CuV2O6 (space group P-1) was studied in SCAN0, where its calculated Eg equals 4.63 eV. A neutral vacancy on the silicon sublattice (VSi) in Ge4Si (space group I41/amd) (50-site supercell) was studied in DFT-HSE06, where its maximum spin magnetic moment on a single atom equals 0.117 μB.